First-principles data

Formula  Symmetry  measured  Theory  Remark  net magnetic moment μ [μB/atom]
Co₆Ir  Fm3̄m  -  r2SCAN  -  1.73
Zn₃Be₃Se₄S₂  P1  -  r2SCAN  -  0.00
Ni₂TiSiO₆  P1̄  -  r2SCAN+U  -  0.00
BiMoS₃  P3  -  r2SCAN+rVV10  -  0.00
Ca₃Zn₂O₅  P2₁/m  -  r2SCAN  -  0.00
zinc-blende CoC  -  -  r2SCAN+rVV10  -  0.00
NiIn₂Sb₃  C2/c  -  r2SCAN+rVV10  -  0.00
ErYO2(SeO4)  C2/c  -  r2SCAN+rVV10  4f moments left out  0.00
Fe₂AlO₄  Imma  -  r2SCAN+U  -  0.00
Nb₅Fe₃  R3̄m  -  r2SCAN  -  0.00
RuSiO₆  P1̄  -  r2SCAN+U+rVV10  -  0.06
ordered Sc₀.₂In₀.₈N  R3m  -  r2SCAN  -  0.00
Sr₃YFe₄Sn₁₂  Pm3̄n  -  r2SCAN  -  0.00
NaBiTc₂O₆  Pmn2₁  -  r2SCAN+rVV10  -  0.00
Cu2P2O7  C2/c  -  r2SCAN+rVV10  -  0.00
Ta₃Ni₄  I4/mmm  -  r2SCAN  -  0.00
FeSi₃  P2/m  -  r2SCAN  -  0.00
V₂OS₃  Cc  -  r2SCAN+rVV10  the magnetic order is undecided  0.25
Mn₆AlSi  P4/mmm  -  r2SCAN  -  0.38
CuZnCoFeS₄  P4̄m2  -  r2SCAN+rVV10  -  0.00
Fe₃PdSb₄  P6₃/mmc  -  r2SCAN  -  0.00
MnCrNbO₆  P4₂nm  -  r2SCAN+U  -  0.00
Hf₃S₅  R3̄m  -  r2SCAN+rVV10  -  0.00
Li₂PtO₂  Immm  -  r2SCAN  -  0.00
BaFe2As2  I4/mmm  -  r2SCAN  -  0.00
Fe₃Rh  Fm3̄m  Fe0.75Rh0.25 (alloy): saturation moment per atom = 2.39 μB (0 K)  r2SCAN  -  2.40
Cs₂Ba₄Fe₄Sn₃O₁₇  R32  -  HSE06  -  0.00
Ag₃In(PO₄)₂  C2/m  -  r2SCAN  -  0.00
ZrB₃  C2/m  -  r2SCAN  -  0.00
PbTiO₃  R3̄  -  r2SCAN+rVV10  -  0.00
ZnTiN₂  P3m1  -  r2SCAN  -  0.00
YScTe₃  Pnma  -  r2SCAN+rVV10  -  0.00